Computed values

RbHI (C2/m) by r2SCAN+rVV10 => electric field gradient (EFG) Vzz at rubidium nuclei 1.73 ×10²¹ V/m², Rb quadrupolar asymmetry parameter ηQ 0.03, magnitude of e²qQ/h at the Rb site 5.60 MHz, maximum rubidium nuclear quadrupole resonance (NQR) frequency 2.80 MHz, electric field gradient (EFG) Vzz at hydrogen nuclei 3.03 ×10²¹ V/m², H quadrupolar asymmetry parameter ηQ 0.04
La4GeSi3 (Pmm2) by r²SCAN => electric field gradient (EFG) Vzz at germanium nuclei -8.96 ×10²¹ V/m², Ge quadrupolar asymmetry parameter ηQ 0.58, magnitude of e²qQ/h at the Ge site 42.5 MHz, maximum germanium nuclear quadrupole resonance (NQR) frequency 6.88 MHz